Computed values

With ωB97M-V//PBE0-D3(BJ), we obtain for the gas-phase reaction NiCl2 → NiCl + Cl a heat of reaction, ΔH, at 298 K of 360.4 kJ mol⁻¹.
Calculations on the gas-phase reaction Al(CH2CHCH2)(N(CH3)2)2 → Al(CH2CHCH2)(N(CH3)2) + N(CH3)2 with CCSD(T)//PBE0-D3(BJ) (remark: not checked against measurements) yield a heat of reaction, ΔH, at 298 K of 394.0 kJ mol⁻¹.
Calculations on the gas-phase reaction Al(MeCp)(CH3)2 → Al(CH3)2 + MeCp with ωB97M-V//PBE0-D3(BJ) (remark: not checked against measurements) yield a heat of reaction, ΔH, at 298 K of 339.0 kJ mol⁻¹.
Calculations on the abstraction reaction Zn(C$_2$H$_5$)$_2$ + OH → Zn(C$_2$H$_4$)(C$_2$H$_5$) + H$_2$O in the gas phase with PBE0-D3(BJ)//ωB97X-D3(BJ) yield a reaction enthalpy ΔH$_r$ (298 K) of -103.2 kJ mol⁻¹.
Calculations on the gas-phase reaction Ir(MeCp)(chd) + HF → IrF(chd) + MeCpH (chd: 1,3-cyclohexadiene) with PBE0-D3(BJ) (remark: not checked against measurements) yield a ΔrH(298 K) of 181.3 kJ mol⁻¹ and a ΔrS(298 K, 1 bar) of 56 J/(mol K).
Calculations on the gas-phase reaction Zn(iPr)Cl → ZnHCl + propene with ωB97M-V//PBE0-D3(BJ) (remark: not checked against measurements) yield a ΔrH(298 K) of 83.9 kJ mol⁻¹, a G(products) − G(reactants) at 298 K and 1 bar of 39 kJ mol⁻¹, a G(products) − G(reactants) at 500 K and 1 bar of 7 kJ mol⁻¹ and a G(products) − G(reactants) at 700 K and 1 bar of -25 kJ mol⁻¹.
With PBE0-D3(BJ), we obtain for the gas-phase reaction V(OtBu)4 + NH3 → V(NH2)(OtBu)3 + tBuOH (remark: not checked against measurements) a ΔrH(298 K) of 59.2 kJ mol⁻¹ and a ΔrS(298 K, 1 bar) of 50 J/(mol K).
Calculations on the gas-phase reaction PH2(NHtBu) → PH + tBuNH2 with ωB97M(2)//PBE0-D3(BJ) (remark: not checked against measurements) yield a ΔrH(298 K) of 206.3 kJ mol⁻¹.
With CCSD(T)//ωB97X-D3(BJ), we obtain for RuOF$_4$ + SiH$_2$ → RuO(SiH$_2$F)F$_3$ (insertion, gas phase) (remark: the same calculation in ωB97M-V missed its lab check on transition metals' reaction enthalpies; a species has a lower, rearranged form) a reaction enthalpy ΔH$_r$ (298 K) of -455.9 kJ mol⁻¹.
Calculations on the gas-phase ligand exchange InF3 + Si2H6 → InHF2 + SiH3SiH2F with r²SCAN-D4//ωB97X-D3(BJ) (remark: not checked against measurements) yield a reaction enthalpy ΔH$_r$ (298 K) of -99.3 kJ mol⁻¹.
With PW6B95-D3(BJ)//ωB97X-D3(BJ), we obtain for the gas-phase ligand-exchange reaction TaBr$_5$ + Si$_2$H$_6$ → TaHBr$_4$ + SiH$_3$SiH$_2$Br (remark: not checked against measurements) a reaction enthalpy ΔH$_r$ (298 K) of 34.0 kJ mol⁻¹.
With CCSD(T)//ωB97X-D3(BJ), we obtain for the gas-phase reaction Ni(allyl)Cp + SiH$_2$Cl$_2$ → NiHCp + SiHCl$_2$CH$_2$CHCH$_2$ (remark: not checked against measurements; a large T1 diagnostic) a reaction enthalpy ΔH$_r$ (298 K) of 147.9 kJ mol⁻¹.